First-principles data

Q: What does DFT-LDA give for As substituting for O (site 2 of 3) in Ruddlesden–Popper Sr3V2O7 [I4/mmm] (1 in 28)?
A: The average DOS within approximately ±0.4 eV of the Fermi level is 0.342 states/eV per atom, the spin polarization near the Fermi level is 10.25 %, the net spin magnetization integrated over the cell is 1.518 μ_B and the maximum site-projected spin moment is 0.462 μ_B.

Task: estimate the r2SCAN+SOC result for the neutral indium vacancy in AgInZr2 [I4/mmm] (32-atom cell).
Answer: average DOS within approximately ±0.4 eV of the Fermi level 0.952 states/eV per atom

Task: estimate the r²SCAN result for a neutral Mo vacancy (site 2 of 2) in Ta4Mo3 [I4/mmm] (35-atom cell).
Answer: average DOS within approximately ±0.4 eV of the Fermi level 0.881 states/eV per atom

Task: estimate the HSE result for Ba6C8CoFe [P-1].
Answer: average DOS within approximately ±0.4 eV of the Fermi level 0.283 states/eV per atom, spin polarization near the Fermi level -4.17 % and maximum site-projected spin moment 2.181 μ_B

Q: What does r²SCAN give for Ag substituting for Rh (site 4 of 5) in Rh5Co7 [P3m1] (6.67% Ag)?
A: The average DOS within approximately ±0.4 eV of the Fermi level is 0.873 states/eV per atom, the spin polarization near the Fermi level is -38.08 %, the net spin magnetization integrated over the cell is 48.67 μ_B and the maximum site-projected spin moment is 2.086 μ_B.

Q: What does BEEF-vdW give for substitutional silver on the iridium site (site 2 of 4) in InIr8La3 [Cm] (1 in 24)?
A: The average DOS within approximately ±0.4 eV of the Fermi level is 0.865 states/eV per atom.

Q: What does GGA-PBEsol give for substitutional arsenic on the selenium site in Al2CuSe4 [I-42m] (1 in 20)?
A: The average DOS within approximately ±0.4 eV of the Fermi level is 0.428 states/eV per atom.

Q: What does rVV10 give for a neutral zirconium antisite on the platinum site (next to 3 Se and 3 Te) in PtSe2Te2Zr [P3m1] (36-atom cell)?
A: The average DOS within approximately ±0.4 eV of the Fermi level is 0.408 states/eV per atom.